Computed values

NiCo2Ge2 (11-20) surface (P-6m2), 3.9 Å thick film by MACE-MPA-0 (machine-learned potential) (remark: not the ground state) => surface energy σ 1.16 J/m^2
Ni5Cu (11-20) surface (P-6m2), 7.4 Å thick film by EAM (force field) => surface energy σ 3.25 J/m^2
NbAlC (110) surface (P4/nmm), 11.1 Å thick film by r2SCAN+rVV10 => surface energy σ 1.48 J/m^2
Hf2Ru (110) surface (P4/mmm), 9.1 Å thick film by DFT (PBEsol) => surface energy σ 2.06 J/m^2
Ba2Sr2Zn (I4/mmm), (110) surface, 8.7 Å film by DFT (PBEsol) => surface energy σ 0.42 J/m^2
rubidium tin trichloride (010) surface (Amm2), 15.2 Å thick film by MS0 (remark: doubtful: it includes the strain energy of another functional's geometry) => surface energy σ -0.03 J/m^2
WRh5 (10-10) surface (P-62m), 4.1 Å thick film by HSE06 hybrid DFT (remark: doubtful: it includes the strain energy of another functional's geometry) => surface energy σ 2.59 J/m^2
Ti2NbPd8 (001) surface (C2/m), 18.0 Å thick film by r2SCAN meta-GGA => surface energy σ 1.90 J/m^2
BaZrWN4 (110) surface (P2_1/m), 8.0 Å thick film by r2SCAN+SOC (remark: doubtful: the cells may differ in a second way, such as a distortion that only some of them made, so their differences needn't come from the stated change) => surface energy σ 0.92 J/m^2
hafnium(IV) nitride (11-20) surface (R-3m), 5.1 Å thick film by r2SCAN+D3(BJ) => surface energy σ 2.88 J/m^2
Sc2Ti2Sn2N (001) surface (I4/mmm), 22.1 Å thick film by MACE-MPA-0 (machine-learned potential) => surface energy σ 0.62 J/m^2
PdAuIn2 (110) surface (P4/mmm), 7.0 Å thick film by DFT-LDA (remark: doubtful: it includes the strain energy of another functional's geometry) => surface energy σ 0.99 J/m^2
HfZrO4 (Pc), (010) surface, 15.1 Å film by DFT (PBEsol) => surface energy σ 1.90 J/m^2
Sr3Au4Al2 (010) surface (C2/m), 6.9 Å thick film by DFT (PBEsol) => surface energy σ 0.92 J/m^2
ScHfN2 (11-20) surface (R-3m), 6.3 Å thick film by DFT (PBEsol) => surface energy σ 3.14 J/m^2
BaYPt2 (110) surface (P4/mmm), 5.0 Å thick film by DFT-LDA (remark: doubtful: it includes the strain energy of another functional's geometry) => surface energy σ 0.90 J/m^2
Pt2Ni3 (101) surface (I4/mmm), 7.9 Å thick film by MEAM (force field) => surface energy σ 1.85 J/m^2
Sc3Ru3Ge2Si (10-10) surface (P-62m), 6.0 Å thick film by r2SCAN meta-GGA => surface energy σ 2.10 J/m^2
MgMo2Si2 (100) surface (P4/mbm), 13.2 Å thick film by r2SCAN+SOC => surface energy σ 2.60 J/m^2
TlHfS2F (010) surface (P2_1/m), 3.6 Å thick film by HSE06 hybrid DFT => surface energy σ 0.32 J/m^2
MgNi2Si2 (I4/mmm), (100) surface, 11.4 Å film by vdW-DF3-opt2 (remark: doubtful: it includes the strain energy of another functional's geometry) => surface energy σ 1.53 J/m^2
Ti2W2C3 (C2/m), (001) surface, 10.3 Å film by HISS (remark: doubtful: it includes the strain energy of another functional's geometry) => surface energy σ 2.97 J/m^2
Ba2CaB2S6 (100) surface (C2/m), 14.9 Å thick film by SevenNet-l3i5 (machine-learned potential) => surface energy σ 0.36 J/m^2
Nb2Cu (100) surface (I4/mcm), 12.5 Å thick film by PET-MAD-S 1.6 (machine-learned potential) => surface energy σ 2.32 J/m^2